Crystal & Case & Theory & Remark & ΔE$_{TS}$ relative to the clean surface (gas-phase reference for both) [eV] \\
\hline
reaction Ru(EtCp)(dmpd)* → Ru(dmpd)* + (EtCp)* on Ru(10-15) precovered with 5.9 O per nm² & 1.69 nm² cell, dmpd: 2,4-dimethylpentadienyl & optB88-vdW//rev-vdW-DF2 & the same calculation in rev-vdW-DF2 missed its lab check on clean surfaces' barriers; the barrier may be far too high, as the path may not begin at the reactant's lowest pose; the layer rearranges into a higher form than its reference, and a lower one may exist; the search may have missed a lower arrangement of the layer; the clean surface's value is doubtful & 3.13 \\